DFT results

formula	space group	system	functional	remark	ionization potential (IP) [eV]
ZnO	-	thin (100)-oriented layer, thickness t ≈ 11 Å	DFT-PBEsol	-	5.69
AlB3N4	-	two-dimensional crystal	DFT-r2SCAN	-	5.81
WMoSe2Te2	Pm	sheet, 2 layers	DFT-PBEsol	doubtful	4.96
Y2ScGaN4(11-20) surface	R3m	4.9 Å slab	DFT-PBEsol	-	3.36
In3GaN4(010) surface	Cm	8.6 Å slab	HSEsol	-	6.13
t-ZrO2(100) surface	-	10.8 Å slab	DFT-r2SCAN	-	6.04
Rb2O(10-11) surface	R-3m	18.2 Å slab	DFT-PBEsol	-	1.75
Ti2Pt2GeSi(11-20) surface	R3m	10.4 Å slab	AM05	-	3.88